First-principles data

When tetragonal magnesium selenide in I4$_1$md is calculated with DD-RSH-CAM with spin-orbit coupling, the calculated excess of the least direct gap over the band gap by DD-RSH-CAM is 0.32 eV.
We ran DD-RSH-CAM with spin-orbit coupling on monoclinic AcS$_2$ in C2/m and found that its calculated excess of the least direct gap over the band gap by DD-RSH-CAM is 0.55 eV.
When orthorhombic zinc aluminum selenide in Imma is calculated with DD-RSH-CAM with spin-orbit coupling, the calculated excess of the least direct gap over the band gap by DD-RSH-CAM is 0.00 eV.
We ran DD-RSH-CAM on hexagonal potassium chlorate in P-6 and found that its calculated excess of the least direct gap over the band gap by DD-RSH-CAM is 0.04 eV.
We ran DD-RSH-CAM with spin-orbit coupling on triclinic K$_4$PbO$_4$ in P-1 and found that its calculated excess of the least direct gap over the band gap by DD-RSH-CAM is 0.00 eV.
We ran DD-RSH-CAM with spin-orbit coupling on monoclinic ZnBe$_2$Si$_3$N$_6$ in Cm and found that its calculated excess of the least direct gap over the band gap by DD-RSH-CAM is 0.50 eV.
We ran DD-RSH-CAM with spin-orbit coupling on monoclinic YAl$_3$O$_6$ in C2/c and found that its calculated excess of the least direct gap over the band gap by DD-RSH-CAM is 0.28 eV.
We ran DD-RSH-CAM with spin-orbit coupling on LaF3 in Pnma and found that its calculated excess of the least direct gap over the band gap by DD-RSH-CAM is 0.00 eV.
When GdFeO3-type barium zirconium sulfide is calculated with DD-RSH-CAM with spin-orbit coupling, the calculated excess of the least direct gap over the band gap by DD-RSH-CAM is 0.00 eV.
We ran DD-RSH-CAM with spin-orbit coupling on hexagonal bismuth oxide in P6$_4$ and found that its calculated excess of the least direct gap over the band gap by DD-RSH-CAM is 0.10 eV.
When MgAl2Se4 in R-3m is calculated with DD-RSH-CAM with spin-orbit coupling, the calculated excess of the least direct gap over the band gap by DD-RSH-CAM is 0.00 eV.
We ran DD-RSH-CAM with spin-orbit coupling on triclinic Sc$_3$In$_3$N$_2$O$_2$F$_{20}$ in P-1 and found that its calculated excess of the least direct gap over the band gap by DD-RSH-CAM is 0.00 eV.
We ran DD-RSH-CAM with spin-orbit coupling on LiLuO2 in Pnma and found that its calculated excess of the least direct gap over the band gap by DD-RSH-CAM is 0.00 eV.
We ran DD-RSH-CAM on orthorhombic aluminum phosphate in Imma and found that its calculated excess of the least direct gap over the band gap by DD-RSH-CAM is 0.00 eV.
When tetragonal Cs$_2$ZnGe$_4$S$_{10}$ in I-4 is calculated with DD-RSH-CAM with spin-orbit coupling, the calculated excess of the least direct gap over the band gap by DD-RSH-CAM is 0.21 eV.
When γ-silver iodide is calculated with DD-RSH-CAM with spin-orbit coupling, the calculated excess of the least direct gap over the band gap by DD-RSH-CAM is 0.00 eV.
We ran DD-RSH-CAM with spin-orbit coupling on SrCO3 in P63/m and found that its calculated excess of the least direct gap over the band gap by DD-RSH-CAM is 0.00 eV.
When Ca2SiO4 in Pbam is calculated with DD-RSH-CAM, the calculated excess of the least direct gap over the band gap by DD-RSH-CAM is 0.09 eV.
When orthorhombic sodium antimonate in Cmcm is calculated with DD-RSH-CAM with spin-orbit coupling, the calculated excess of the least direct gap over the band gap by DD-RSH-CAM is 0.04 eV.
We ran DD-RSH-CAM with spin-orbit coupling on monoclinic niobium dioxyfluoride in Cc and found that its calculated excess of the least direct gap over the band gap by DD-RSH-CAM is 0.00 eV.
When NbPO5 in C2/c is calculated with DD-RSH-CAM with spin-orbit coupling, the calculated excess of the least direct gap over the band gap by DD-RSH-CAM is 0.01 eV.
We ran DD-RSH-CAM with spin-orbit coupling on chernovite (yttrium arsenate) and found that its calculated excess of the least direct gap over the band gap by DD-RSH-CAM is 0.00 eV.